corundum (aluminum oxide), substitutional iron impurity at the aluminum site, charge +2, spin 3/2, about C3 symmetry, nucleus: Al with 6 O at 1.82 to 2.03 Å, 2.68 Å from the atom with the most spin / r²SCAN on HSE06 geometries / quadrupole coupling constant CQ(²⁷Al): 5.92 MHz / ∫(ρ↑ − ρ↓) dV over the atom's Voronoi cell: 0.003 electrons
cyclo[C(CH2CH3)CH2CH2CH2CH] adsorbed on Ni/Si-terminated NiSi(010) (axes b < a < c) / r²SCAN+rVV10//rev-vdW-DF2 (remark: the same calculation in rev-vdW-DF2 missed its lab check on binding energies) / free energy of adsorption with harmonic vibrational contributions at 200 °C and 10 Pa: -0.84 eV / free energy of adsorption with harmonic vibrational contributions at 300 °C and 10 Pa: -0.54 eV / free energy of adsorption with harmonic vibrational contributions at 400 °C and 10 Pa: -0.25 eV
Ru + Bi system (two neutral atoms in free space), lowest state found, referenced to the free atoms / scalar-relativistic PBE0 (remark: not checked against measurements; lacks spin-orbit coupling, which matters here) / potential energy of interaction with the atoms 2 Å apart: 1.609 eV / potential energy of interaction with the atoms 2.2 Å apart: -0.861 eV / potential energy of interaction with the atoms 2.4 Å apart: -1.639 eV
thermal ALD of RuSi on Ru/Si-terminated CsCl-type RuSi(110) from Ru(tmm)(CO)3, then SiH4, doses: 10 Pa for 2 s then 100 Pa for 10 s, with 5 s purges, tmm: trimethylenemethane / a mean-field microkinetic model on RPBE//rev-vdW-DF2 (worse than guessing on published processes) (remark: this model missed its lab check; the model has no sink for the precursor's carbon, so any that stays limits growth; no growth of RuSi; that may be false, as this functional puts deposition too far uphill) / net Ru deposition per ALD cycle at 100 °C: 0.00 atoms/nm² / net Si deposition per ALD cycle at 100 °C: 0.00 atoms/nm² / net Ru deposition per ALD cycle at 200 °C: 0.00 atoms/nm² / net Si deposition per ALD cycle at 200 °C: 0.00 atoms/nm² / net Ru deposition per ALD cycle at 300 °C: 0.00 atoms/nm² / net Si deposition per ALD cycle at 300 °C: 0.00 atoms/nm²
α-cristobalite SiO₂ (101) with silanol number αOH = 4.9 nm⁻² (single silanols), S atom (in C2H5S; bonded to C, and to Si of the surface; accepting an H bond from O) of the adsorbed product of the step OH* + EtSH → SEt* + H2O, 0.61 nm⁻² coverage / PBEsol ΔSCF on r²SCAN+rVV10 geometries (remark: its lab check passed, but had no case like this; the product may have lower forms) / BE(S 2p3/2) relative to E_vac of the surface prior to adsorption (single-line experimental calibration): 168.55 eV
indium zinc oxide (amorphous, 1 In per 1 Zn), O atom (bonded to 1 In and 3 Zn; 3.77 Å from the defect) at an O vacancy (charge +2; the missing O was bonded to 3 In and 1 Zn; nearest metals In at 2.1 Å, Zn at 2.5 Å, In at 2.6 Å, In at 2.6 Å and In at 3.5 Å) / HSE06 on r²SCAN geometries (remark: such values missed their lab check; a learned potential made the glass; includes a lasting rearrangement of the glass) / ¹⁷O quadrupole coupling C_Q (eQV_zz/h): 5.56 MHz
fluorine at the coincidence-lattice interface of molybdenum (110) with the tantalum-terminated (0001) face of WC-type TaN, 1.05 nm² of interface per solute atom, surface cell ratio 15:14, relative rotation 0.4°, residual TaN strain 1.4% / -0.7% / RPBE (remark: the same calculation in r2SCAN missed its lab check; an idealized interface, with no sites tried inside the TaN) / Rice-Wang change in work of separation per solute atom, solute on the TaN fracture surface (negative if embrittling): -4.50 eV
gaseous SrS, name: strontium monosulfide / ωB97X-D3(BJ) / Hirshfeld charge on Sr: 0.79 e / Hirshfeld charge on S: -0.79 e
monoclinic HfO2 (P21/c), C on O's site next to interstitial Cu, in its lowest form at each charge / DD-r²SCAN (remark: not checked against measurements) / transition level ε(0/−) measured from the VBM: 3.45 eV / ∂(ε(0/-1) − E_VBM)/∂P: 18 meV/GPa / pressure coefficient of the (0/-1) transition level relative to the conduction band, as depth below the CBM: -10 meV/GPa
bare Cu(111), ordered monolayer of the phosphonic acid C2H7O3P (R-PO(OH)2 → RPO3H* + ½ H2, R = ethyl), 5.21 molecules per nm², 2 per cell / rev-vdW-DF2 / mean number of adsorbate–substrate bonds: 3 per molecule / average O–Cu bond length (molecule–surface): 2.15 Å
polar orthorhombic (Pca21) Hf₀.₅Zr₀.₅O₂ with Ti on 3.12% of the cation sites, fully relaxed Zr₁₆Hf₁₅TiO₆₄ supercell, one special quasi-random structure / r²SCAN+rVV10 / average AIM (Bader) charge of Ti: 2.36 e / average AIM (Bader) charge of Hf: 2.73 e / average AIM (Bader) charge of Zr: 2.69 e / average AIM (Bader) charge of O: -1.35 e
gas-phase dissociation i-C3F7I → CF3CFI + CF3, parent molecule: heptafluoro-2-iodopropane / B2GP-PLYP-D3(BJ)//ωB97X-D3(BJ) (remark: not checked against measurements) / D_0: 3.62 eV
wurtzite GaN (P63mc), Al on Ga's site next to O on N's site, charge +1 / DFT-r2SCAN / mean QTAIM charge q(Ga) of 2 atoms 3.7 Å from the centre of the defect: 1.62 e / mean QTAIM charge q(N) of 2 atoms 3.8 Å from the centre of the defect: -1.61 e / mean QTAIM charge q(Ga) of 2 atoms 4.0 Å from the centre of the defect: 1.62 e / mean QTAIM charge q(N) of 2 atoms 4.1 Å from the centre of the defect: -1.61 e
polar orthorhombic (Pca21) Hf₀.₅Zr₀.₅O₂ with Ce on 18.8% of the cation sites, fully relaxed Hf₁₃Zr₁₃Ce₆O₆₄ supercell, one special quasi-random structure / DFT-HSE06 (remark: not checked against measurements) / polycrystalline bulk modulus in the Hill approximation: 208 GPa / VRH shear modulus: 97 GPa
cubic osmium monosilicide (Pm3̄m), random substitution of osmium by silicon, 6.1 defects per 100 lattice sites, i.e. 12% of the Os sublattice, static lattice, directionally averaged / PBEsol + Kubo-Greenwood (remark: not checked against measurements; spin-orbit coupling, which is left out, would probably raise it; many defects may have changed form on relaxing) / ρ0: 63.3 μΩ cm / specific residual resistivity of the defects ρ0/c: 10 μΩ cm per % of sites
TiSi2 (Fddd), C54 structure, axes b < a < c, in uniaxial strain normal to (001), lateral lattice held / DFT-r2SCAN (remark: past the first instability in r2SCAN) / d(Ti–Si) of the most stretched bond at tensile strain ε = 12%: 2.774 Å / d(Ti–Si) of the most stretched bond at tensile strain ε = 15%: 2.833 Å / d(Ti–Si) of the most stretched bond at tensile strain ε = 18%: 2.890 Å / d(Ti–Si) of the most stretched bond at tensile strain ε = 21%: 2.945 Å / d(Ti–Si) of the most stretched bond at tensile strain ε = 24%: 3.001 Å / d(Ti–Si) of the most stretched bond at tensile strain ε = 27%: 3.057 Å